Simulation summary

We ran LAK on r2SCAN geometries on an O atom (bonded to 1 In, 1 Ga and 1 Zn; 2.77 Å from the defect) at interstitial H (charge +1; as a hydroxyl; nearest metals In at 2.5 Å, Zn at 2.5 Å, Zn at 2.5 Å, Ga at 2.7 Å and Ga at 3.0 Å) in amorphous In-Ga-Zn-O (In:Ga:Zn = 3:1:2) (remark: such values missed their lab check; a learned potential made the glass) and found that its ¹⁷O quadrupolar coupling constant C_Q is 6.04 MHz.
When the gas-phase reaction RuO4 + HOSiH2OSiH2OH → RuO3(OSiH2OSiH2OH)(OH) (second reactant: a molecular model of a pair of neighbouring silanols; surface modeled: silica) is calculated with transition-state theory with Eckart tunneling on ωB97M-V//ωB97X-D3(BJ) (remark: not checked against measurements; a proton relay through the neighboring OH wasn't searched, and can be far lower), the log10 k at 100 °C (high-pressure limit, k in cm³ molecule⁻¹ s⁻¹) is -31.1, the log10 k at 200 °C (high-pressure limit, k in cm³ molecule⁻¹ s⁻¹) is -27.8, the log10 k at 300 °C (high-pressure limit, k in cm³ molecule⁻¹ s⁻¹) is -25.6 and the log10 k at 400 °C (high-pressure limit, k in cm³ molecule⁻¹ s⁻¹) is -24.0.
We ran HSE06 on r2SCAN geometries on interstitial Mo at the Lomer edge dislocation in Si in Fd-3m (Burgers vector 1/2⟨110⟩, line along ⟨110⟩, glide plane (001), core structure: 5/7 ring, one defect per 15.4 Å of line) (remark: the same calculation in r2SCAN missed its lab check; the crystal between the cell's cores is strongly sheared) and found that its segregation energy to the dislocation with E_F at VBM + 0.23 eV, sign chosen so that positive means attraction is 0.71 eV and its segregation energy to the dislocation with E_F at VBM + 0.93 eV, sign chosen so that positive means attraction is 0.79 eV.
We ran PW6B95-D3(BJ)//ωB97X-D3(BJ) on the NiCl···HCl complex in the exit channel of the gas-phase abstraction reaction between NiCl2 and atomic hydrogen (doublet state) (remark: not checked against measurements) and found that its 298 K enthalpy referenced to the isolated reactants is -156.6 kJ/mol.
When the reaction SiBr2(g) + e⁻ → SiBr(g) + Br⁻(g) is calculated with CCSD(T)//ωB97X-D3(BJ) (remark: not checked against measurements), the thermochemical onset at 0 K is 0.36 eV.
We ran r2SCAN+rVV10 on rescaled r2SCAN geometries on oxygen trapped by the nitrogen vacancy in TaN in P-62m (nearest neighbors of O: 5 Ta) (remark: not checked against measurements) and found that its ZPE-uncorrected E_bind(O_i–vacancy) with attraction taken as positive is 2.00 eV and its trapping energy of interstitial oxygen at the vacancy (positive if trapping is favourable, including r2SCAN zero-point energy) is 2.04 eV.
We ran HSE06 on free-standing hexagonal BN monolayer with one N atom replaced by Ti (remark: the same atoms are lower as another defect; such sites, shapes and spins missed their lab check) and found that its net spin magnetic moment (q = +2) is 3 μB, its d_NN(Ti–B), q = +2 is 2.22 angstrom, its q_Bader(Ti), charge state +2 is 1.14 e, its d_NN(Ti–B), q = +1 is 2.04 angstrom, its q_Bader(Ti), charge state +1 is 1.07 e and its net spin magnetic moment (q = 0) is 1 μB.
We ran r2SCAN on interstitial H in amorphous In-Zn-O with an In/Zn atomic ratio of 1/1 (charge -1, H coordinated by Zn at 1.60 Å and In at 2.02 Å, nearest-neighbour O of H at 2.38 Å) (remark: a learned potential made the glass; this method's wavenumbers just missed their lab check) and found that its highest H vibrational frequency in the harmonic approximation is 1694 cm^-1 and its Bader charge of H is -0.45 e.
When the aqueous oxidation of the Si-Si bond of Si(OH)-Si under the dimer of a nine-atom cage cut from Si(100) and capped with H (a cluster model of silicon) by HO2⁻ (stepwise oxidation mechanism, 3 additional explicit waters, etchant concentration 1 mol/L) is calculated with B3LYP-D4/C-PCM (remark: this method missed its lab check), the Gibbs free energy increase at 25 °C between the two points that define the ωB97M-V barrier is 39.2 kJ/mol.
When an O atom (bonded to 2 In and 1 Ga; 2.96 Å from the defect) at an O vacancy (charge 0; the missing O was bonded to 3 In and 1 Ga; nearest metals In at 1.3 Å, Ga at 2.0 Å, In at 2.4 Å, In at 2.5 Å and Zn at 3.1 Å) in amorphous In-Ga-Zn-O (In:Ga:Zn = 1:2:1) is calculated with r2SCAN (remark: not checked against measurements; a learned potential made the glass; with the core hole its sign may differ), the initial-state O 1s core-level binding energy shift relative to the O average in the defect-free film is -0.08 eV and the defect-induced initial-state shift in the O 1s binding energy of the same atom is 0.22 eV.
When Cu in Fm-3m (under a constant hydrostatic pressure of 8 GPa, in tension along [100], other stresses relaxed, stress and strain counted from the hydrostatic state) is calculated with PBEsol (remark: past the first instability in r2SCAN), the true stress σ at a tensile strain of 40% is 37.5 GPa, the true stress σ at a tensile strain of 42.5% is 37.4 GPa, the true stress σ at a tensile strain of 45% is 37.1 GPa and the true stress σ at a tensile strain of 47.5% is 36.6 GPa.
We ran LAK on r2SCAN geometries on an O atom (bonded to 2 In and 1 Ga at 1.88 to 2.28 Å) in amorphous In-Ga oxide (In:Ga = 3:1) (defect-free, quenched sample 3) (remark: such values missed their lab check; a learned potential made the glass) and found that its ¹⁷O quadrupolar coupling constant C_Q is 3.69 MHz.
We ran r2SCAN+rVV10 on antipolar orthorhombic (Pbca) HfO2 with La on 6.25% of the cation sites and compensating vacancies on 1.56% of the O sites, with the dopants filling adjacent cation planes in turn, normal to the polar phase's c axis (Hf30La2O63 supercell, cell shape and volume relaxed to zero stress) (remark: not checked against measurements) and found that its energy referenced to the polar Pca21 structure is -16.7 meV per formula unit.
When the reaction HfI4 → HfI3* + I* on a-Al2O3 slab with 7.2 surface OH per nm² (10 Pa gas pressure, 1.11 nm² cell) is calculated with transition-state theory on optB88-vdW//r2SCAN+rVV10 (remark: r2SCAN+rVV10 missed its lab check on sticking probabilities; includes a surface proton's move; one patch of a glass that a learned potential made; other bonds change too; the slab has a lower form), the log10 of the forward rate constant from the adsorbed state (s⁻¹) at 250 °C is 10.7.
We ran a collision-limit estimate on ωB97M(2)//PBE0-D3(BJ) with Lindemann falloff on the gas-phase reaction CH3C(CH3)NH → CH3CNH + CH3 (remark: not checked against measurements) and found that its lg(k_upper / s⁻¹) at 300 °C, 100 Pa of N2 is -15.4.
When polar orthorhombic (Pca21) HfO2 with Ca on 3.12% of the cation sites and compensating vacancies on 1.56% of the O sites ((111) thin film under 0% biaxial strain, one quasirandom Hf31CaO63 supercell) is calculated with r2SCAN+rVV10, the effective number of nearest neighbors of Ca is 5.9, the mean bond length at Ca sites is 2.293 angstrom, the effective number of nearest neighbors of Hf is 6.7, the mean bond length at Hf sites is 2.128 angstrom, the effective number of nearest neighbors of O is 3.4 and the mean bond length at O sites is 2.130 angstrom.
We ran RPBE//rev-vdW-DF2 on the reaction AlH2(iPr-amd)* → AlH2* + iPr-amd* on Al/Ni-terminated NiAl(110) (iPr-amd: N,N'-diisopropylacetamidinate) (remark: a much lower path may exist; further bonds break past the saddle) and found that its activation energy (E_a) relative to the adsorbed reactant state is 3.51 eV and its transition-state level on the energy profile, with the gas-phase reactant as zero is 2.40 eV.
We ran rev-vdW-DF2 on the reaction Ta(N(CH3)2)* → Ta(CH3NCH2)* + H* on Si-terminated TaSi2(10-12) (remark: the barrier may be too low, as DFT didn't follow the whole path) and found that its C-H bond length in the transition state (breaking bond) is 1.75 angstrom, its magnitude of the TS imaginary frequency with the slab atoms held fixed is 804 cm^-1, its net Bader charge of the adsorbate at the transition state is 0.54 e and its E_ZPE(TS) − E_ZPE(IS) is -0.17 eV.
We ran HSE06 on r2SCAN geometries on Sn_Ga at the (111) intrinsic stacking fault in GaSb in F-43m (net charge +1 e) (remark: not checked against measurements) and found that its dopant segregation energy at the site closest to the fault plane, taken from the side of the polar fault with the lower dopant energy, negative values meaning segregation is favored is -0.022 eV.
We ran ωB97M-V//PBE0-D3(BJ) on the gas-phase reaction Si(NEtMe)(OMe)3 → SiH(OMe)3 + MeN=CHMe (remark: not checked against measurements) and found that its one-step activation enthalpy at 298 K is 303.2 kJ/mol, its one-step free-energy barrier, ΔG‡, at T = 298 K and p = 1 bar is 307 kJ/mol, its one-step free-energy barrier, ΔG‡, at T = 500 K and p = 1 bar is 309 kJ/mol and its one-step free-energy barrier, ΔG‡, at T = 700 K and p = 1 bar is 310 kJ/mol.
We ran ωB97M-V/SMD//B3LYP-D4 on HCl attack on the germanium model cluster GeH2(GeH3)-GeH3 with Ge–Ge bond rupture in aqueous solution (microsolvated by 3 additional H2O, c(preassociated etchant) = 1 mol/L, direct path without an adduct) (remark: this method missed its lab check) and found that its relative electronic energy of the pre-reactive complex (separated reactants set to zero) is -25.4 kJ/mol, its electronic energy of the transition state relative to the separated reactants (Ge-Cl forms, Ge-Ge breaks and 2 H transfers) is 107.5 kJ/mol and its relative electronic energy of the product complex (separated reactants set to zero) is -24.1 kJ/mol.
We ran LDA on polar orthorhombic (Pca21) HfO2 with Al on 6.25% of the cation sites and compensating vacancies on 1.56% of the O sites ((111)-oriented film, ε = 0% (biaxial), one Hf30Al2O63 special quasirandom structure, monodomain, x1 along the long cell axis, x3 along P referenced to fluorite) (remark: not checked against measurements) and found that its elastic stiffness coefficient c44 (Voigt notation) is 76 GPa, its elastic stiffness coefficient c55 (Voigt notation) is 74 GPa and its elastic stiffness coefficient c66 (Voigt notation) is 114 GPa.
We ran rev-vdW-DF2 on Al(EtCp)Cl adsorbed on Al/Ir-terminated IrAl(110) and found that its q_ads (Bader) is 0.28 e, its adsorption-induced work function change at a coverage of one adsorbate per 1.02 nm² is -0.51 eV and its upper end of the adsorbate's harmonic vibrational spectrum is 3066 cm^-1.
We ran r2SCAN+rVV10 on MoO2Cl2 adsorbed on a full inhibitor layer of pyrrole (bound by pyrrole → C4H4N* + ½ H2; 4.6 per nm²) on bare molybdenum(110) (slab cell with a surface area of 1.54 nm²) (remark: the adsorbed precursor is ionized, so this holds only at about one per cell) and found that its nearest-neighbour distance from the molecule's Mo to inhibitor H is 2.98 angstrom, its elevation of the precursor's Mo above the highest non-hydrogen atom of the undisturbed layer is 0.9 angstrom and its Bader charge of the adsorbate is -0.41 e.